DFT results

restructured a-SiO2 with OH groups after adsorption of 0.7 HCl molecules per nm², 1.45 nm² cell by HSE06//r2SCAN+rVV10 (remark: one patch of a glass that a learned potential made) => highest occupied level of the slab's upper half (relative to vacuum) -9.04 eV, lowest unoccupied level of the slab's upper half (relative to vacuum) -1.69 eV
gaseous SiH2(OMe), name: dihydrido(methoxo)silicon by PBE0-D3(BJ)//ωB97X-D3(BJ) (remark: not checked against measurements) => vertical ionization energy 8.14 eV, adiabatic ionization energy 7.12 eV, vertical electron affinity 0.49 eV, adiabatic electron affinity 1.21 eV, anion vertical detachment energy 1.88 eV